Calculated properties

formula	case	theory	remark	mean initial-state ΔE$_B$(O 1s) relative to the same atoms with no defect [eV]
InGaZnO$_4$ (amorphous)	14 O atoms (those within 4 Å of the defect) at an O vacancy holding one H (charge +1; as H on metal; the missing O was bonded to 1 In and 2 Ga; nearest metals Ga at 1.9 Å, Ga at 2.1 Å, In at 2.3 Å, Zn at 2.8 Å and Zn at 3.1 Å)	r2SCAN meta-GGA	not checked against measurements; a learned potential made the glass; includes a lasting rearrangement of the glass; without the cell's charged background, about 0.2 eV higher per unit of positive charge	0.06